DFT-LDA run on Ga2STe2 [C2/m], strained +2.4% in shear between [001] and [010] finished: calculated E_g = 0.82 eV
DFT (PBEsol) run on InAlPAs [Pmm2], uniaxial strain ε = -1.5% along [001] finished: calculated E_g (direct) = 1.085 eV